Simulation summary

crystal; space group; case; theory; remark; result
clean (110) surface of tungsten; -; O atom (bonded to 3 W of the surface) of reacted MoOCl4 (split into Cl2Mo (on W), O (on W) and 2 × Cl (on W)), θ = 0.88 nm⁻²; r2SCAN ΔSCF on r2SCAN+rVV10 geometries; "not checked against measurements; other products may be lower"; "O 1s binding energy shift relative to O bonded to Mo in gas-phase MoOCl4 (work function of the adsorbate-free surface added) -3.65 eV; initial-state O 1s chemical shift referenced to Mo-bonded O in the free MoOCl4 molecule, after adding the surface's pre-adsorption work function -1.24 eV; final-state effect on the O 1s core-electron binding energy shift from O bonded to Mo in gaseous MoOCl4, with energy scales aligned by adding the adsorbate-free surface's work function -2.41 eV"
amorphous SiO2 with 4.1 OH per nm²; -; "O atom (in C2H6HfO2; bonded to C and Hf; accepting an H bond from O; one of 2 alike) of the adsorbed product of the step O-H* + O-Hf(OMe)3* → (O)2Hf(OMe)2* + MeOH (earlier: Hf(OMe)4 monomer binds at O-H and loses OMe as MeOH), coverage 0.69 per nm²"; r2SCAN ΔSCF on r2SCAN+rVV10 geometries; "not checked against measurements; one small patch, and a learned potential made the glass; the surface is metastable, as it has a lower form; the product may have lower forms"; "binding-energy shift ΔEb of the O 1s photoemission peak, with O attached to C and Hf in gaseous hafnium(IV) methoxide as the reference 0.59 eV; initial-state part of the O 1s shift (relative to O bonded to C and Hf in gaseous Hf(OMe)4) 1.17 eV; final-state (screening) part of the O 1s shift (relative to O bonded to C and Hf in gaseous Hf(OMe)4) -0.58 eV"
amorphous In-Ga-Zn oxide (In:Ga:Zn = 1:3:2); -; O atom (neighbours Ga at 1.86 Å (which has 4 O), Zn at 2.09 Å (4 O), In at 2.13 Å (5 O), In at 2.39 Å (6 O)), defect-free, quenched sample 2; LAK ΔSCF on r2SCAN geometries; "not checked against measurements; a learned potential made the glass"; O 1s BE shift vs. mean O BE of the defect-free film -0.25 eV
HfSiO4; I41/amd, #141; H_i-H_i associate, charge -2, atom: O with 1 Si at 1.73 Å and 2 Hf at 2.08 to 2.10 Å, 2.1 Å from the defect; PBEsol ΔSCF on r2SCAN geometries; such values missed their lab check; O 1s BE shift vs. pristine crystal -1.61 eV
amorphous In-Zn oxide (In:Zn = 5:1); -; O atom (neighbours In at 2.07 Å (which has 6 O), In at 2.07 Å (6 O), In at 2.15 Å (6 O)), defect-free, quenched sample 2; LAK ΔSCF on r2SCAN geometries; "not checked against measurements; a learned potential made the glass"; O 1s BE shift vs. mean O BE of the defect-free film -0.20 eV
SiO2/Si(110); -; "O atom (bonded to 2 Si at 1.61 to 1.65 Å with an angle of 135°; 3.3 Å from the defect's centre; 0.5 Å into the amorphous SiO2 from the interface) at a Si dangling bond (backed by three Si, a centre of the Pb family) (charge 0; spin moment 1 μB; 1.0 Å into the Si from the interface) in a stack"; r2SCAN ΔSCF on HSE06 geometries; "atoms' shifts narrowly missed their lab check; one small model of the interface; the mean of any spin-split line"; O 1s core-level shift (CLS) referenced to the same atom in the defect-free cell -0.01 eV
amorphous In-Ga-Zn-O (In:Ga:Zn = 4:1:1); -; "O atom (of a hydroxyl; neighbours In at 2.06 Å (which has 5 O), In at 2.12 Å (6 O); H at 0.974 Å; 0.97 Å from the defect) at interstitial H (charge -1; as a hydroxyl; nearest metals Zn at 2.2 Å, In at 2.4 Å, In at 2.6 Å, Ga at 2.7 Å and Zn at 3.2 Å)"; LAK ΔSCF on r2SCAN geometries; "a learned potential made the glass; the structure isn't a minimum in HSE06; metals trap two of the electrons, and in HSE06 such forms are almost never as stable as charge +1; includes a lasting rearrangement of the glass; without the cell's charged background, about 0.2 eV higher per unit of positive charge"; O 1s BE shift vs. mean O BE of the defect-free film 1.42 eV
amorphous InGaZnO4 of low density (5.24 g/cm³); -; "O atom (of a hydroxyl; neighbours Zn at 2.05 Å (which has 4 O), In at 2.16 Å (5 O); H at 0.962 Å; 0.96 Å from the defect) at interstitial H (charge -1; as a hydroxyl; nearest metals Zn at 2.7 Å, In at 2.8 Å, Ga at 2.8 Å, In at 3.0 Å and Zn at 3.1 Å)"; r2SCAN ΔSCF; "a learned potential made the glass; metals trap two of the electrons, and in HSE06 such forms are almost never as stable as charge +1; includes a lasting rearrangement of the glass; without the cell's charged background, about 0.2 eV higher per unit of positive charge"; O 1s BE shift vs. mean O BE of the defect-free film 1.20 eV
HfZrO4; Pc, #7; C_O-V_O associate, polar orthorhombic phase, Hf and Zr in alternate (001) planes, charge +2, on the O site with 2 Hf at 2.04 to 2.14 Å and 1 Zr at 2.17 Å and the O site with 2 Zr at 2.03 to 2.16 Å and 1 Hf at 2.13 Å, atom: O with 1 C at 1.57 Å, 1 Hf at 2.13 Å and 2 Zr at 2.14 to 2.21 Å, 1.6 Å from the defect; PBEsol ΔSCF on r2SCAN geometries; such values missed their lab check; "O 1s core-level shift relative to the same site in the perfect crystal 1.79 eV; O 1s XPS chemical shift vs. the mean of all oxygen sites in the defect-free crystal 1.56 eV"
clean (0001) surface of ruthenium; -; O atom (bonded to 3 Ru of the surface) of the adsorbed product of the step RuO4 → RuO3* + O*, θ = 0.99 nm⁻²; PBEsol ΔSCF on r2SCAN+rVV10 geometries; "not checked against measurements; the product may have lower forms"; O 1s binding energy shift relative to O bonded to Ru in gas-phase RuO4 (work function of the adsorbate-free surface added) -3.64 eV
amorphous In-Ga-Zn-O (In:Ga:Zn = 1:1:4); -; "O atom (neighbours Zn at 1.94 Å (which has 5 O), Zn at 2.02 Å (4 O), In at 2.08 Å (5 O), Zn at 2.19 Å (4 O); 2.21 Å from the defect) at an O vacancy holding one H (charge -1; as H on metal; the missing O was bonded to 1 In and 3 Zn; nearest metals Ga at 1.5 Å, In at 1.8 Å, Zn at 2.5 Å, Zn at 2.6 Å and Zn at 3.3 Å)"; r2SCAN ΔSCF; "not checked against measurements; a learned potential made the glass; metals trap two of the electrons, and in HSE06 such forms are almost never as stable as charge +1; without the cell's charged background, about 0.2 eV higher per unit of positive charge"; O 1s BE shift vs. mean O BE of the defect-free film -1.39 eV
amorphous Al2O3 with an amorphous HfO2 overlayer; -; "O atom (bonded to 4 Hf at 2.11 to 2.53 Å; 4.5 Å from the defect's centre; 3.4 Å into the amorphous HfO2 from the interface) at an O vacancy (charge +2; 4.1 Å into the amorphous HfO2 from the interface) in a stack"; PBEsol ΔSCF on HSE06 geometries; "atoms' shifts narrowly missed their lab check; one small model of the interface"; "O 1s core-level shift (CLS) referenced to the same atom in the defect-free cell 0.31 eV; initial-state contribution to the O 1s core-level shift relative to the same atom without the defect 0.39 eV; ΔEB^final(O 1s), screening term only, vs. the same atom without the defect -0.08 eV"